Calculated properties

We ran r2SCAN on bixbyite-type Ni2O3 (remark: doubtful: two programs disagree under PBEsol) and found that its total magnetic moment per atom is 0.40 μB/atom.
When Cu3Au-type InNi3 (applied [001]–[110] shear of +3%) is calculated with PBEsol, the total magnetic moment per atom is 0.17 μB/atom.
When VW3S7Te (P3m1) (FM spin arrangement) is calculated with HSE06+D3(BJ), the total magnetic moment per atom is 0.08 μB/atom.
We ran LDA on AgRuF6 (R-3) and found that its total magnetic moment per atom is 0.38 μB/atom.
We ran PBEsol+SOC on InZn2MnN (P4/mmm) and found that its total magnetic moment per atom is 0.60 μB/atom.
When SnAuCo2 (P4/mmm) (+2% biaxial strain parallel to (100), zero out-of-plane strain) is calculated with LDA (VWN), the total magnetic moment per atom is 0.30 μB/atom.
When Fe3Al (Fm-3m) (-1.2% uniaxial strain along [111]) is calculated with PBEsol+SOC, the total magnetic moment per atom is 1.43 μB/atom. As measured, unstrained Fe3Al (Fm-3m) has a saturation moment per atom of 1.3 μB.
We ran PBEsol on GaMn2VO6 (R3) (+1.6% biaxial strain parallel to (0001)) and found that its total magnetic moment per atom is 1.00 μB/atom.
We ran r2SCAN on RhRuMnGe (F-43m) and found that its total magnetic moment per atom is 1.02 μB/atom.
When V3ZrS5Te3 (P3m1) (in the ZrMo3S5Te3 lattice) is calculated with r2SCAN+D3(BJ), the total magnetic moment per atom is 0.31 μB/atom.
We ran PBEsol on FeTe (Fm-3m) (on the lattice of GaTe) and found that its total magnetic moment per atom is 1.71 μB/atom.
We ran HSE06 on CsNaLiNiO2 (I-4m2) and found that its total magnetic moment per atom is 0.17 μB/atom.
When FePt6Ni (P4/mmm) (+4.5% biaxial strain in the (001) plane, other dimensions held) is calculated with r2SCAN, the total magnetic moment per atom is 0.26 μB/atom.
We ran PBEsol on MnNi2Co (I4/mmm) and found that its total magnetic moment per atom is 1.20 μB/atom.
We ran HSE06 on Fe2CaSi2 (I4/mmm) (uniaxial strain ε = -2% along [001]) and found that its total magnetic moment per atom is 0.45 μB/atom.
When SnCrS2 (R-3m) (120° spin spiral) is calculated with r2SCAN, the total magnetic moment per atom is 0.00 μB/atom.